First-principles data

- trigonal BaMg2P2(0001) on trigonal BaMg2Sb2(0001), lattice match 2: r2SCAN+rVV10 work of separation 0.853 J/m², shortest distance across 2.62 Å, interface dipole -0.595 eV
- cubic ZnSe(110) on cubic HfO2(110): r2SCAN+rVV10 work of separation 0.713 J/m², shortest distance across 1.86 Å, interface dipole 1.91 eV
- tetragonal Zr3GeO8(001) on hexagonal CdS(11-20): r2SCAN+rVV10 work of separation 0.566 J/m², shortest distance across 2.32 Å
- cubic LaSe(100) on cubic LaS(100): r2SCAN+rVV10 work of separation 1.58 J/m², shortest distance across 2.92 Å, contact potential 0.384 eV
- rhombohedral AlF3(01-12) on rhombohedral InSe(0001): r2SCAN+rVV10 work of separation 0.194 J/m², shortest distance across 3.00 Å, interface dipole 0.0782 eV
- trigonal SnS2(0001) on hexagonal MoTe2(0001): r2SCAN+rVV10 work of separation 0.303 J/m², shortest distance across 3.86 Å, interface dipole 0.271 eV
- tetragonal Na2HgO2(110) on β-PbF2(110): r2SCAN+rVV10 work of separation 0.483 J/m², shortest distance across 2.25 Å, interface dipole -0.477 eV
- bcc Li(110) on cubic PtAl(110), lattice match 4: r2SCAN+rVV10 work of separation 2.65 J/m², shortest distance across 2.48 Å, contact potential -1.54 eV
- Bi(0001) on Ta-ended TaN(10−11) (tungsten carbide structure): r2SCAN+rVV10 work of separation 1.66 J/m², work of adhesion (at most twice the metal's surface energy) 0.622 J/m², contact angle 0 degrees, spacing 2.72 Å
- cubic YH2(111) on cubic ZrO2(111): r2SCAN+rVV10 (remark: this method failed a lab check: work of separation) work of separation 1.97 J/m²
- Fm-3m Ca(100) on I-42d CuPN2(110), fit 2: r2SCAN+rVV10 (remark: this method failed a lab check: work of separation) work of separation 2.78 J/m²
- trigonal Sm2O2S(0001) on monoclinic Ba3P14(010): r2SCAN+rVV10 work of separation 0.417 J/m², shortest distance across 2.53 Å, interface dipole -1.05 eV
- Fm-3m PbSe(100) on Fm-3m PbS(100): r2SCAN+rVV10 work of separation 0.762 J/m², shortest distance across 3.01 Å, interface dipole -0.0772 eV
- NaCl-type TbTe(100) on ε-Cu15Si4(100): r2SCAN+rVV10 work of separation 1.69 J/m², shortest distance across 2.60 Å, contact potential -1.37 eV
- Fm-3m Au(111) on R-3m SmSI(0001): r2SCAN+rVV10 (remark: this method failed a lab check: work of separation) work of separation 0.392 J/m²
- cubic ZrMo2(110) on orthorhombic BiVO4(010): r2SCAN+rVV10 (remark: this method failed a lab check: work of separation) work of separation 2.80 J/m²